- fluorite CoSi2 Σ11 (113)[1-10] symmetric tilt boundary with B replacing Si, 1.07 solute atoms per nm²: DFT (r2SCAN) shortest B-Si distance 2.05 Å, shortest B-Co distance 2.10 Å, expansion normal to the boundary, relative to the clean one -0.05 Å